Calculated properties

DFT-r2SCAN run on RuPdKF7 (C2/c) finished: density = 3.84 g/cm³, energy above competing phases = 53 meV/atom, cohesive energy = 3.81 eV/atom
r²SCAN+rVV10 run on InLu3Se6 (Pm) finished: density = 7.61 g/cm³, cohesive energy = 4.95 eV/atom
DFT-r2SCAN run on V2NiS4 (Fd-3m) finished: density = 4.11 g/cm³, cohesive energy = 4.68 eV/atom, states at Fermi level = 0.799 per eV per atom
r²SCAN+rVV10 run on SnRaCl6 (R-3m) finished: density = 4.19 g/cm³, cohesive energy = 3.51 eV/atom
r²SCAN+rVV10 run on SrTe2 (I4/mcm) finished: density = 5.51 g/cm³, energy above competing phases = 13 meV/atom, cohesive energy = 3.66 eV/atom
r²SCAN+U run on TiCrF5 (C2/c) finished: density = 3.34 g/cm³, energy above competing phases = 15 meV/atom
r²SCAN+U run on Fe2Co2Sr5O11 (Cm) finished: density = 5.25 g/cm³, energy above competing phases = 35 meV/atom
DFT-r2SCAN run on AuKTe (P-6m2) finished: density = 6.35 g/cm³, energy above competing phases = 8 meV/atom, cohesive energy = 2.94 eV/atom, states at Fermi level = 0.029 per eV per atom
DFT-r2SCAN run on HgSrO2 (R-3m) finished: density = 6.58 g/cm³, energy above competing phases = -161 meV/atom, cohesive energy = 3.84 eV/atom
r²SCAN+U run on MnCl2 (P-3m1) finished: density = 3.08 g/cm³, energy above competing phases = 19 meV/atom [experimental value: MnCl2 (scacchite, R-3m): density = 2.977 g/cm³ (298 K, specific gravity)]
DFT-r2SCAN run on Hf5MoSi4 (P4/m) finished: density = 10.60 g/cm³, energy above competing phases = 7 meV/atom, cohesive energy = 6.43 eV/atom, states at Fermi level = 0.37 per eV per atom
r²SCAN+U run on CuNi(SeO3)2 (P21/c) finished: density = 5.56 g/cm³
DFT-r2SCAN run on Cu3Pt2Ca (P6/mmm) finished: density = 10.71 g/cm³, energy above competing phases = 75 meV/atom, cohesive energy = 4.63 eV/atom, states at Fermi level = 0.34 per eV per atom
DFT-PBE run on Sn2GaV2 (Cmce) finished: density = 7.58 g/cm³, energy above competing phases = -6 meV/atom, cohesive energy = 4.07 eV/atom, states at Fermi level = 0.58 per eV per atom
r²SCAN+U run on Fe3AgO6 (P6_3/mcm) finished: density = 4.67 g/cm³, energy above competing phases = 202 meV/atom
DFT-r2SCAN run on EuAlB2O6 (R-3) finished: density = 4.90 g/cm³, energy above competing phases = 22 meV/atom, cohesive energy = 6.50 eV/atom
DFT-r2SCAN run on ZnAgCsF5 (C2/c) finished: density = 5.02 g/cm³, cohesive energy = 3.43 eV/atom
r²SCAN+U run on MoFe2Li2O5 (P1) finished: density = 5.15 g/cm³, energy above competing phases = 25 meV/atom
DFT-r2SCAN run on K2Cu3CdSe4 (P42/mcm) finished: density = 5.02 g/cm³, energy above competing phases = 43 meV/atom, cohesive energy = 3.15 eV/atom, states at Fermi level = 0.50 per eV per atom
r²SCAN+rVV10 run on AgI (P6_3/mmc) finished: density = 6.89 g/cm³, energy above competing phases = 23 meV/atom, cohesive energy = 2.56 eV/atom [experimental value: AgI (cubic): density = 5.683 g/cm³ (303 K); AgI (phase not stated): cohesive energy = 453.23 kJ/mol (enthalpy of atomisation at 298 K)]
DFT-r2SCAN run on NaBrF2 (I-4m2) finished: density = 2.44 g/cm³, cohesive energy = 2.77 eV/atom
DFT-PBE run on GaFe3Zr2 (R-3m) finished: density = 7.78 g/cm³, energy above competing phases = 23 meV/atom, cohesive energy = 5.33 eV/atom, states at Fermi level = 0.70 per eV per atom
DFT-r2SCAN run on TlK3O3 (C2/m) finished: density = 4.32 g/cm³, energy above competing phases = 11 meV/atom, cohesive energy = 3.11 eV/atom
DFT-r2SCAN run on NaAuSb (P63/mmc) finished: density = 7.66 g/cm³, energy above competing phases = 89 meV/atom, cohesive energy = 2.68 eV/atom, states at Fermi level = 0.56 per eV per atom